Relaxed structures from a DFT study of Te on P's site at the P core of the 90° Shockley partial in InP (F-43m)

They can include metastable forms and reference structures, such as a clean host or a free molecule. Learned potentials proposed many of the starting structures, and made any amorphous part.

The defect in the dipole's cell (In288P287Te, charge +1), relaxed in r2SCAN:
576
Lattice="20.4103 -20.5032 0.021 22.9027 20.5032 -0.0398 0 0 16.707" pbc="T T T"
P 11.418 -10.663 0.024
P 21.135 -7.262 0.002
P 28.272 -7.29 0
In 30.667 -6.487 0.019
In 8.952 -6.362 0.016
In 23.542 -6.401 -0.001
P 30.697 -3.913 0.006
P 8.853 -3.809 0.015
P 23.691 -3.839 -0.005
In 3.968 -2.977 0.006
In 18.926 -2.985 -0.004
In 1.118 0.429 0.003
In 8.186 0.406 0.034
P 22.073 2.99 -0.011
P 36.879 2.955 -0.004
In 17.377 3.898 -0.006
In 24.486 3.868 -0.013
P 17.443 6.441 0.003
P 24.6 6.421 -0.006
P 31.886 6.362 0.037
In 19.833 7.28 -0.006
In 27.017 7.268 0.001
In 34.31 7.261 -0.004
P 12.647 9.787 -0.016
P 19.844 9.831 0.001
P 27.055 9.828 -0.005
In 15.043 10.613 0.029
In 22.239 10.692 -0.01
In 29.471 10.693 0.007
P 22.187 13.25 -0.016
P 29.441 13.252 -0.015
In 17.397 14.009 -0.011
In 24.592 14.106 -0.021
P 3.538 -0.44 0.066
In 31.848 3.786 0.118
P 15.007 13.168 0.081
In 33.127 -3.376 0.236
In 14.543 0.593 0.195
Te 33.884 -0.571 0.906
In 12.054 0.595 1.463
P 36.236 -0.628 1.83
P 12.753 -3.716 1.928
In 12.674 -6.292 2.03
P 30.023 -0.492 2.03
In 25.373 0.449 1.986
In 40.867 0.457 2.039
P 11.425 3.038 2.013
In 6.756 3.894 2.031
In 13.787 3.939 2.046
In 9.065 7.275 2.029
In 23.231 17.51 2.049
P 22.851 20.057 2.047
P 17.626 -17.502 2.093
In 20.042 -16.644 2.096
P 19.914 -14.092 2.094
P 27.082 -14.062 2.066
In 15.037 -13.257 2.101
In 22.322 -13.241 2.091
P 15.036 -10.681 2.095
P 22.284 -10.684 2.088
P 29.448 -10.684 2.076
In 31.858 -9.91 2.087
In 10.216 -9.754 2.116
In 17.465 -9.82 2.095
In 24.682 -9.825 2.089
P 31.847 -7.364 2.09
P 17.515 -7.255 2.099
P 24.714 -7.268 2.087
P 10.232 -7.171 2.103
In 19.941 -6.404 2.092
In 27.111 -6.428 2.089
P 27.215 -3.864 2.079
P 5.224 -3.813 2.106
P 20.095 -3.844 2.095
In 36.56 -3.185 2.109
In 22.516 -2.968 2.078
In 29.607 -3.043 2.117
In 7.649 -2.912 2.141
In 15.279 -2.926 2.058
P 15.905 -0.441 2.115
P 22.94 -0.428 2.055
In 4.788 0.432 2.131
In 18.276 0.425 2.105
P 4.392 2.977 2.071
P 18.508 2.981 2.081
P 25.709 2.993 2.063
In 35.568 3.734 2.101
In 28.16 3.826 2.08
In 20.898 3.854 2.082
P 35.509 6.325 2.075
P 21.006 6.41 2.084
P 28.244 6.392 2.083
P 13.841 6.473 2.08
In 16.246 7.256 2.091
In 23.404 7.281 2.084
In 30.671 7.253 2.125
P 16.248 9.804 2.112
P 23.438 9.84 2.081
P 30.706 9.83 2.094
In 18.638 10.656 2.091
In 25.848 10.701 2.081
P 18.589 13.211 2.091
P 25.814 13.261 2.071
In 20.976 14.083 2.074
In 28.23 14.132 2.077
P 20.841 16.641 2.056
In 34.237 -6.571 2.23
P 7.24 -0.375 2.253
P 33.021 2.938 2.282
P 34.189 -4.012 2.406
In 32.163 0.595 2.901
P 12.32 -0.418 3.853
In 11.645 -2.882 4.088
P 26.403 -0.444 4.137
P 39.613 -0.44 4.073
In 28.772 0.421 4.065
In 37.174 0.464 4.083
P 14.924 2.972 4.118
P 7.875 3.104 4.141
In 10.266 3.936 4.111
In 39.31 3.858 4.139
P 10.256 6.479 4.119
P 24.441 16.648 4.142
In 19.656 17.516 4.14
P 21.229 -17.518 4.183
In 23.632 -16.66 4.184
P 16.282 -14.092 4.183
P 23.507 -14.106 4.179
In 25.902 -13.254 4.172
In 18.705 -13.239 4.181
P 11.423 -10.667 4.197
P 18.677 -10.682 4.178
P 25.852 -10.701 4.174
In 28.249 -9.879 4.168
In 13.837 -9.758 4.174
In 21.091 -9.83 4.177
P 21.134 -7.273 4.175
P 28.245 -7.334 4.174
P 13.861 -7.177 4.152
In 30.658 -6.608 4.186
In 16.311 -6.361 4.183
In 23.537 -6.407 4.173
In 9.032 -6.231 4.194
P 30.636 -4.076 4.174
P 23.672 -3.85 4.168
P 37.721 -3.922 4.222
P 16.43 -3.799 4.189
P 9.067 -3.627 4.199
In 3.943 -2.988 4.184
In 18.894 -2.964 4.177
In 26.072 -2.995 4.166
P 3.543 -0.446 4.175
P 19.358 -0.434 4.232
In 1.143 0.436 4.152
In 14.716 0.4 4.192
In 21.783 0.438 4.174
P 29.362 2.939 4.19
P 22.087 2.988 4.164
P 36.867 2.991 4.173
In 17.311 3.827 4.161
In 24.5 3.86 4.154
P 17.41 6.387 4.178
P 24.617 6.421 4.164
In 19.803 7.246 4.171
In 12.653 7.281 4.167
In 27.033 7.286 4.166
In 34.317 7.255 4.171
P 12.641 9.823 4.173
P 19.83 9.803 4.175
P 27.081 9.853 4.164
In 15.053 10.597 4.211
In 22.225 10.676 4.17
In 29.501 10.741 4.174
P 22.177 13.234 4.162
P 29.51 13.32 4.158
In 17.407 14.023 4.195
In 24.58 14.094 4.157
P 31.874 6.4 4.253
P 15.037 13.14 4.27
In 8.363 0.587 4.38
In 31.838 3.845 4.366
In 32.915 -3.128 4.481
P 32.21 -0.642 5.217
In 10.848 0.588 5.652
P 30.121 -0.641 5.983
P 36.113 -0.5 6.153
In 40.851 0.438 6.166
P 11.432 3.037 6.175
In 20.888 3.839 6.248
In 13.822 3.853 6.222
In 28.122 3.861 6.249
P 13.836 6.41 6.237
In 9.066 7.272 6.22
P 25.805 13.243 6.243
In 28.219 14.11 6.239
P 20.845 16.648 6.232
In 23.234 17.521 6.23
P 22.869 20.072 6.2
P 17.608 -17.516 6.269
In 20.028 -16.657 6.271
P 19.904 -14.101 6.272
P 27.082 -14.067 6.274
In 22.314 -13.251 6.269
In 15.078 -13.211 6.273
P 22.275 -10.693 6.268
P 29.449 -10.683 6.259
P 15.054 -10.648 6.258
In 31.853 -9.887 6.287
In 10.218 -9.756 6.284
In 17.481 -9.809 6.265
In 24.674 -9.834 6.259
P 17.527 -7.252 6.257
P 24.7 -7.28 6.263
P 31.845 -7.342 6.297
P 10.232 -7.173 6.279
In 27.101 -6.46 6.266
In 19.95 -6.403 6.262
In 12.672 -6.294 6.264
P 27.175 -3.905 6.263
P 5.204 -3.842 6.262
P 20.098 -3.849 6.255
P 12.742 -3.712 6.269
In 29.564 -3.144 6.251
In 22.516 -2.977 6.259
In 36.514 -3.049 6.28
In 7.616 -2.918 6.264
In 15.247 -2.91 6.3
P 6.995 -0.432 6.314
P 22.935 -0.439 6.264
In 4.629 0.426 6.297
In 18.117 0.43 6.307
In 25.329 0.467 6.256
P 4.383 2.983 6.258
P 18.485 2.975 6.253
P 25.686 3.007 6.254
In 6.758 3.886 6.257
In 35.646 3.866 6.296
P 21.001 6.4 6.257
P 28.23 6.419 6.263
P 35.56 6.42 6.261
In 16.231 7.235 6.269
In 23.402 7.267 6.25
In 30.651 7.294 6.321
P 16.246 9.786 6.295
P 23.436 9.827 6.254
P 30.699 9.859 6.274
In 18.639 10.637 6.267
In 25.845 10.685 6.252
P 18.603 13.19 6.272
In 20.981 14.088 6.251
In 34.234 -6.536 6.362
P 15.658 -0.375 6.416
P 33.223 2.964 6.437
P 34.194 -3.984 6.466
In 33.848 0.495 6.853
P 10.576 -0.435 8.027
In 29.08 0.447 8.203
In 37.363 0.403 8.182
In 25.895 -13.204 8.346
P 25.871 -10.654 8.349
In 28.275 -9.827 8.345
P 13.893 -7.226 8.329
P 16.481 -3.84 8.346
P 23.683 -3.84 8.349
In 26.084 -2.964 8.343
In 11.272 -2.901 8.26
P 19.357 -0.452 8.346
P 39.749 -0.454 8.282
P 26.613 -0.433 8.264
In 21.755 0.443 8.333
P 7.933 2.981 8.323
P 22.07 2.99 8.343
P 29.384 2.982 8.314
P 15.002 3.105 8.334
In 10.293 3.891 8.275
In 17.378 3.895 8.347
In 24.483 3.869 8.342
In 39.298 3.858 8.329
P 10.254 6.439 8.3
P 24.598 6.423 8.347
In 12.656 7.241 8.324
In 19.834 7.277 8.349
P 12.649 9.785 8.337
P 27.054 9.831 8.347
In 22.241 10.69 8.344
P 22.19 13.248 8.339
P 29.44 13.258 8.34
In 17.396 14.019 8.348
In 24.594 14.104 8.333
P 24.462 16.66 8.317
In 19.646 17.493 8.323
P 21.222 -17.521 8.36
In 23.62 -16.657 8.363
P 16.281 -14.088 8.363
P 23.511 -14.099 8.357
In 18.704 -13.234 8.362
P 11.416 -10.659 8.378
P 18.674 -10.675 8.358
In 13.844 -9.792 8.354
In 21.089 -9.823 8.356
P 21.133 -7.263 8.356
P 28.3 -7.27 8.354
In 8.953 -6.359 8.37
In 16.333 -6.392 8.351
In 23.54 -6.402 8.353
In 30.699 -6.444 8.375
P 30.783 -3.875 8.361
P 37.699 -3.932 8.352
P 8.853 -3.807 8.368
In 3.971 -2.977 8.361
In 18.923 -2.985 8.351
P 3.543 -0.44 8.421
In 1.125 0.43 8.361
In 8.188 0.407 8.387
P 36.881 2.937 8.354
P 17.445 6.438 8.355
P 31.88 6.373 8.393
In 27.015 7.271 8.354
In 34.304 7.265 8.351
P 19.847 9.828 8.357
In 15.043 10.616 8.379
In 29.468 10.701 8.364
P 15.01 13.169 8.43
In 14.544 0.592 8.548
In 31.856 3.798 8.467
In 33.184 -3.092 8.623
P 33.938 -0.622 9.257
In 12.055 0.595 9.816
P 36.006 -0.63 10.108
P 12.753 -3.715 10.282
P 17.629 -17.506 10.444
In 20.042 -16.644 10.449
P 19.914 -14.092 10.446
P 27.082 -14.062 10.419
In 22.322 -13.241 10.444
P 15.036 -10.683 10.447
P 22.284 -10.684 10.441
P 29.447 -10.685 10.429
In 31.857 -9.913 10.438
In 17.464 -9.821 10.448
In 24.683 -9.825 10.44
P 31.843 -7.372 10.443
P 24.716 -7.268 10.438
In 19.94 -6.404 10.445
In 27.113 -6.428 10.435
In 12.673 -6.291 10.383
P 27.217 -3.867 10.426
In 22.513 -2.968 10.433
In 29.608 -3.044 10.434
In 15.278 -2.926 10.412
P 30.022 -0.499 10.35
P 22.937 -0.428 10.414
In 25.37 0.449 10.351
In 40.863 0.452 10.387
P 4.393 2.977 10.425
P 11.425 3.038 10.366
P 18.508 2.981 10.436
P 25.704 2.994 10.417
In 35.546 3.73 10.433
In 28.152 3.834 10.426
In 6.757 3.894 10.385
In 13.787 3.938 10.399
In 20.898 3.853 10.437
P 35.507 6.323 10.423
P 21.007 6.409 10.439
P 28.241 6.399 10.436
P 13.842 6.472 10.433
In 9.064 7.274 10.381
In 16.247 7.253 10.442
In 23.404 7.281 10.439
P 23.439 9.839 10.436
P 30.704 9.836 10.448
In 18.638 10.657 10.445
In 25.848 10.7 10.436
P 18.59 13.212 10.445
P 25.816 13.26 10.426
In 20.977 14.082 10.428
In 28.231 14.133 10.433
P 20.843 16.639 10.41
In 23.232 17.51 10.402
P 22.85 20.057 10.398
In 15.033 -13.259 10.452
In 10.215 -9.751 10.47
P 17.515 -7.256 10.453
P 10.232 -7.169 10.457
P 5.226 -3.813 10.461
P 20.093 -3.844 10.45
In 36.522 -3.144 10.452
In 7.65 -2.912 10.495
P 15.904 -0.44 10.47
In 4.793 0.432 10.485
In 18.275 0.425 10.462
In 30.668 7.261 10.481
P 16.25 9.8 10.459
In 34.225 -6.56 10.562
P 7.243 -0.375 10.606
P 33.028 2.89 10.596
P 34.176 -4.017 10.734
In 32.32 0.427 10.95
P 12.319 -0.418 12.208
In 37.128 0.433 12.333
In 11.645 -2.882 12.442
P 39.589 -0.439 12.407
In 28.82 0.433 12.392
P 21.229 -17.518 12.535
In 23.631 -16.66 12.537
P 16.279 -14.099 12.533
P 23.505 -14.107 12.533
In 25.901 -13.256 12.525
In 18.702 -13.243 12.532
P 11.422 -10.669 12.548
P 18.676 -10.685 12.531
P 25.849 -10.703 12.527
In 28.246 -9.883 12.521
In 13.836 -9.758 12.525
In 21.09 -9.831 12.529
P 21.136 -7.273 12.527
P 28.24 -7.339 12.525
P 13.861 -7.177 12.505
In 30.651 -6.614 12.534
In 16.311 -6.361 12.536
In 23.538 -6.405 12.523
In 9.032 -6.231 12.549
P 30.625 -4.086 12.504
P 16.43 -3.799 12.544
P 23.678 -3.848 12.518
In 3.943 -2.988 12.538
In 18.895 -2.964 12.532
In 26.078 -2.987 12.51
P 3.545 -0.446 12.526
P 26.44 -0.44 12.484
In 1.146 0.436 12.5
In 14.715 0.4 12.547
In 21.786 0.437 12.533
P 14.923 2.972 12.473
P 22.087 2.987 12.52
P 29.352 2.952 12.534
P 36.856 2.973 12.5
P 7.875 3.104 12.495
In 17.311 3.828 12.516
In 39.299 3.848 12.483
In 10.267 3.935 12.464
In 24.5 3.86 12.509
P 17.409 6.388 12.532
P 24.617 6.421 12.519
P 10.256 6.477 12.471
In 19.803 7.246 12.525
In 12.653 7.279 12.52
In 27.032 7.287 12.521
In 34.312 7.253 12.513
P 12.641 9.821 12.525
P 19.831 9.803 12.528
P 27.082 9.854 12.52
In 22.225 10.675 12.524
In 29.502 10.741 12.531
P 22.178 13.233 12.516
P 29.511 13.319 12.514
In 17.4 14.037 12.538
In 24.581 14.093 12.511
P 24.442 16.648 12.494
In 19.648 17.521 12.485
P 37.708 -3.905 12.555
P 9.068 -3.627 12.554
P 19.36 -0.434 12.59
P 31.877 6.377 12.589
In 15.054 10.591 12.555
P 15.037 13.132 12.596
In 8.364 0.587 12.735
In 31.83 3.81 12.654
In 32.915 -3.161 12.792
P 32.223 -0.67 13.4
In 10.847 0.588 14.007
P 30.177 -0.629 14.3
P 36.162 -0.491 14.49
In 40.85 0.441 14.492
P 11.432 3.037 14.529
P 22.867 20.072 14.544
P 17.602 -17.514 14.616
In 20.025 -16.657 14.621
P 19.902 -14.101 14.624
P 27.08 -14.069 14.627
In 22.313 -13.251 14.622
In 15.085 -13.205 14.621
P 22.274 -10.693 14.62
P 29.445 -10.688 14.612
P 15.056 -10.644 14.61
In 31.85 -9.894 14.638
In 10.218 -9.76 14.636
In 17.484 -9.807 14.617
In 24.672 -9.834 14.611
P 17.53 -7.25 14.61
P 24.699 -7.278 14.615
P 31.838 -7.349 14.648
P 10.232 -7.176 14.633
In 27.099 -6.457 14.612
In 19.953 -6.402 14.615
In 12.672 -6.295 14.618
P 27.179 -3.899 14.61
P 5.203 -3.843 14.617
P 20.104 -3.847 14.609
P 12.742 -3.713 14.623
In 29.566 -3.125 14.564
In 36.513 -3.057 14.626
In 22.524 -2.976 14.611
In 7.615 -2.919 14.619
P 22.953 -0.438 14.617
In 25.354 0.462 14.599
P 4.381 2.982 14.612
P 18.485 2.976 14.608
P 25.689 3.005 14.608
In 20.888 3.84 14.603
In 6.757 3.884 14.611
In 13.822 3.854 14.576
In 28.121 3.863 14.593
In 35.666 3.883 14.625
P 13.835 6.411 14.591
P 21.001 6.4 14.611
P 28.233 6.419 14.617
P 35.565 6.431 14.607
In 16.23 7.238 14.622
In 9.065 7.267 14.573
In 23.402 7.268 14.605
P 16.243 9.789 14.647
P 23.435 9.827 14.609
P 30.702 9.846 14.626
In 18.637 10.639 14.616
In 25.845 10.684 14.607
P 18.599 13.193 14.614
P 25.805 13.243 14.597
In 20.979 14.09 14.601
In 28.218 14.109 14.595
P 20.841 16.65 14.576
In 23.231 17.521 14.579
In 34.242 -6.582 14.695
In 15.247 -2.91 14.654
P 6.994 -0.433 14.668
In 4.628 0.425 14.651
In 18.116 0.431 14.661
In 30.66 7.276 14.66
P 34.203 -4.028 14.773
P 15.658 -0.375 14.77
P 33.222 3.018 14.754
In 33.878 0.57 14.851
P 10.574 -0.435 16.382
In 37.417 0.446 16.508
In 11.271 -2.902 16.614
P 39.78 -0.45 16.624
P 26.641 -0.435 16.614
In 29.115 0.444 16.556
In 10.293 3.89 16.629
P 21.217 -17.522 16.712
In 23.616 -16.66 16.716
P 16.283 -14.082 16.716
P 23.507 -14.102 16.71
In 18.708 -13.231 16.715
In 25.891 -13.211 16.7
P 18.675 -10.673 16.712
P 25.861 -10.662 16.702
In 13.845 -9.793 16.707
In 21.091 -9.822 16.71
In 28.265 -9.845 16.698
P 13.894 -7.226 16.682
In 16.334 -6.392 16.703
P 37.704 -3.94 16.694
P 16.483 -3.84 16.699
In 26.094 -2.963 16.695
P 19.361 -0.452 16.697
In 21.761 0.442 16.681
P 7.933 2.981 16.676
P 29.385 2.979 16.664
P 15.002 3.105 16.688
In 39.306 3.867 16.681
P 10.254 6.439 16.654
In 12.655 7.242 16.678
P 24.458 16.661 16.668
In 19.652 17.493 16.671
